Calculated properties

Q: What does HSE give for the phosphorus–vacancy pair moving on the nitrogen sublattice in hexagonal GaN (path: the lowest for long-range travel, charge +1) (remark: a rival form or path lies close; not checked against measurements)?
A: The migration volume (positive if pressure raises the barrier) is 2.8 Å^3, the dE_m/dε for in-plane biaxial strain, (001) plane (ε > 0 in tension) is -125 meV/%, the minimum strain derivative of the migration barrier over orientations, uniaxial stress along [100] (tensile strain positive) is -103 meV/% and the highest change in migration barrier per unit tensile strain over all orientations, uniaxial stress along [100] is 57 meV/%.

Task: estimate the RPBE result for the tantalum–vacancy pair moving on the rhodium sublattice in face-centered cubic Rh (path: the lowest for long-range travel) (remark: a rival form or path lies close; the same calculation in PBEsol missed its lab check).
Answer: migration volume (positive if pressure raises the barrier) 3.1 Å^3, strain derivative of the migration barrier for biaxial strain in the (111) plane (tensile positive), minimum over orientations -89 meV/%, strain derivative of the migration barrier for biaxial strain in the (111) plane (tensile positive), maximum over orientations -50 meV/%, minimum strain derivative of the migration barrier over orientations, uniaxial stress along [100] (tensile strain positive) -122 meV/% and highest change in migration barrier per unit tensile strain over all orientations, uniaxial stress along [100] 45 meV/%

Task: estimate the r²SCAN result for the bismuth–vacancy pair moving on the silicon sublattice in 4H-SiC in P63mc (path: the lowest for long-range travel within one plane, charge -2) (remark: a rival form or path lies close; not checked against measurements).
Answer: migration volume (positive if pressure raises the barrier) 7.5 Å^3

Task: estimate the r²SCAN result for the fluorine–vacancy pair moving on the oxygen sublattice in monoclinic ZrO2 (path: the lowest for long-range travel within one plane, charge +3) (remark: the pair may not be bound; a rival form or path lies close; not checked against measurements).
Answer: migration volume (positive if pressure raises the barrier) -3.3 Å^3, dE_m/dε for in-plane biaxial strain, (001) plane (ε > 0 in tension) 11 meV/% and strain coefficient of the migration energy under uniaxial tension along [100] 17 meV/%